bare Cu(111), C atom (bonded to 2 H and O, and to Cu of the surface) of intact adsorbed HCHO, coverage 1.14 per nm² by RPBE ΔSCF on r2SCAN+rVV10 geometries (remark: not checked against measurements) => ΔE$_B$(C 1s) relative to C bound to 2 H and O in gaseous HCHO, after adding the work function Φ of the adsorbate-free surface -5.58 eV
otherwise unpassivated Si(001)-(2×1), reaction PHC(CH3)3* → PH* + H* + CH2C(CH3)2(g) (β-hydride elimination; the group's β H atom goes to a surface Si atom that is three or more bonds from its site) at the two atoms of one dimer (Si-PHC(CH3)3 and Si-H), 2.36 nm² surface cell by HSE06-D3(BJ)//r2SCAN+rVV10 (remark: not checked against measurements; the surface rearranged as it relaxed) => reaction barrier 1.99 eV, ΔE‡_rev (adsorbed products) 1.54 eV
amorphous InGaZnO4 (cooled at 270 K/ps), O atom (bonded to 1 In and 3 Zn; 2.98 Å from the defect) at an O vacancy holding one H (charge +1; as H on metal; the missing O was bonded to 1 In, 1 Ga and 2 Zn; nearest metals Ga at 1.9 Å, In at 2.2 Å, Zn at 2.3 Å, Zn at 2.5 Å and Zn at 3.6 Å) by DFT-r2SCAN (remark: not checked against measurements; a learned potential made the glass; includes a lasting rearrangement of the glass; without the cell's charged background, about 0.2 eV higher per unit of positive charge; with the core hole its sign may differ) => initial-state O 1s binding energy relative to the average for oxygen in the defect-free film 0.45 eV, O 1s binding energy shift in the initial-state approximation, relative to the same atom without the defect 0.37 eV
amorphous Si$_{28}$B$_6$P$_4$O$_{75}$ (BPSG, 3 B : 2 P : 14 Si), reaction Si-O + HF → Si-F + H-O of one molecule with one Si-O bond, single 1.6 Å bond picked for low TS energy, attacked Si 4-fold coordinated by O, leaving O 2-fold coordinated by Si, bond angle at that O 138° by PBE0-D3(BJ) on r2SCAN+rVV10 geometries (remark: the same calculation in r2SCAN+rVV10 missed its lab check on reaction energies; the glass is a bond-switching model) => overall reaction energy from the free gas molecule and guest-free glass to the product (negative if downhill) -0.18 eV
OH-terminated amorphous HfO$_2$ (6.7 OH nm⁻²), H2 adsorbed on a full inhibitor layer of bis(dimethylamino)dimethylsilane (bound by SiMe2(NMe2)2 + H* → SiC4H12N* + C2H7N; 1.7 per nm²), 1.19 nm² supercell by transition-state theory on HSE06-D3(BJ)//r2SCAN+rVV10 (remark: r2SCAN+rVV10 missed its lab check on layers' densities and losses; one patch of a glass that a learned potential made) => 150 °C rate constant for desorption as the intact molecule, as log10(k/s⁻¹) 12.0, 250 °C rate constant for desorption as the intact molecule, as log10(k/s⁻¹) 12.0, 350 °C rate constant for desorption as the intact molecule, as log10(k/s⁻¹) 12.0, 450 °C rate constant for desorption as the intact molecule, as log10(k/s⁻¹) 12.0
the aqueous cleavage of the Si-N bond of Si(NH2)3-NH2 (a cluster model of silicon nitride) by OH⁻, 3 further explicit waters, etchant at 1 mol/L, associative path by r2SCAN-D4/SMD//B3LYP-D4 (remark: this method missed its lab check) => G$_{rel}$ of the reactant complex (RC) at 25 °C, with the infinitely separated reactants set to zero 25.1 kJ/mol, ΔG$_{TS1}$ relative to the sum of the isolated reactants (Si–O bond making, T = 25 °C) 66.9 kJ/mol, ΔG(INT1, adduct) at 25 °C relative to separated reactants 38.9 kJ/mol, Gibbs energy ΔG of transition state 2 (transfer of hydrogen) relative to the infinitely separated reactants at 25 °C 34.6 kJ/mol, free energy of intermediate 2 (an adduct) with respect to the isolated reactants at 25 °C 22.2 kJ/mol, Gibbs free energy of the product complex relative to the separated reactants at 25 °C -42.6 kJ/mol
adsorbate-free Ir(111), N atom (bonded to 2 C and Sn; one of 2 alike) of intact adsorbed Sn(NMe2)4, coverage 0.98 × 10¹⁴ cm⁻² by r2SCAN ΔSCF on r2SCAN+rVV10 geometries (remark: not checked against measurements; partly dissociated, with a bond stretched by over 18%; at best metastable, as a reacted form is lower) => work-function-corrected N 1s binding energy shift (adsorbate-free surface Φ added) from N bonded to 2 C and Sn in tetrakis(dimethylamido)tin(IV) vapour -0.82 eV, initial-state term of the N 1s BE shift against N bonded to 2 C and Sn in tetrakis(dimethylamido)tin(IV) vapour, after addition of the work function of the surface without the adsorbate 1.23 eV, final-state (screening) part of the N 1s shift (relative to N bonded to 2 C and Sn in gaseous Sn(NMe2)4, after adding the adsorbate-free surface's work function) -2.05 eV
initially bare β-Si$_3$N$_4$(10-10) surface after substitution of 3 F for each of 2.3 N atoms per nm², 1.32 nm² surface cell by r2SCAN+rVV10 (remark: a rebuilt layer, which a real surface needn't reach) => ΔE$_{vac}$ vs. the unmodified surface (referenced to the potential deep in the slab) 0.88 eV
clean molybdenum (110) surface, MoO2Cl2 adsorbed on a full inhibitor layer of ethanethiol (bound by EtSH → C2H5S* + ½ H2; 5.9 per nm²), less one molecule per cell,, 1.54 nm² supercell by r2SCAN+rVV10 (remark: it binds more strongly between the inhibitors; the adsorbed precursor is ionized, so this holds only at about one per cell) => nearest-neighbor distance from the molecule's O to inhibitor H 2.25 Å, height of the precursor's Mo relative to the undisturbed layer's topmost non-H atom 1.5 Å, sum of the Bader net atomic charges over the adsorbed molecule -0.71 e
amorphous In-Ga-Zn oxide (In:Ga:Zn = 2:1:2), Zn atom (bonded to 4 O; 2.96 Å from the defect) at an O vacancy holding two H (charge +2; as one H on metal and a hydroxyl; the missing O was bonded to 2 In and 2 Zn; nearest metals In at 2.2 Å, In at 2.6 Å, Zn at 2.7 Å, Zn at 3.0 Å and In at 3.8 Å) by DFT-r2SCAN (remark: not checked against measurements; a learned potential made the glass; the structure isn't a minimum in HSE06; without the cell's charged background, about 0.2 eV higher per unit of positive charge; with the core hole its sign may differ) => initial-state Zn 1s binding energy relative to the average for zinc in the defect-free film 0.07 eV, Zn 1s binding energy shift in the initial-state approximation, relative to the same atom without the defect 0.21 eV
alpha-quartz SiO2 [P3221], interstitial Pt by r2SCAN with HSE06 band edges (remark: a lower state may be missing; such peaks were too low in GaN) => peak photon energy emitted if electron capture by the +1 charge state is radiative 2.86 eV
Rh(CH$_2$CHCH$_2$)$_3$* + O* → Rh(CH$_2$CHCH$_2$)$_2$(CH$_2$CHCH)* + OH* on Rh(111) (5.1 O/nm² precoverage), surface cell area 1.57 nm² by rev-vdW-DF2 => C-H separation at the saddle point for the dissociating bond 1.41 Å, forming H-O bond distance at the TS 1.26 Å, absolute value of the transition-state imaginary frequency, frozen slab 1363 cm-1, net Bader charge of the adsorbate at the transition state -0.15 e, ZPE(TS) − ZPE(reactant state) -0.13 eV